Computed values

Compound & Symmetry & Functional & Result \\
\hline
NiAlW$_{2}$O$_{8}$ & P1 & r²SCAN+U & Pugh ratio (K/G) 2.14; longitudinal speed of sound 6.54 km/s; speed of sound (transverse waves) 3.51 km/s; average speed of sound 3.92 km/s; Debye temperature 536 K; κ$_{L}$,min 1.6 W m⁻¹ K⁻¹ \\
KCu2H3 & Cmcm & r2SCAN meta-GGA & m$_{e}$* 0.41 m_0 \\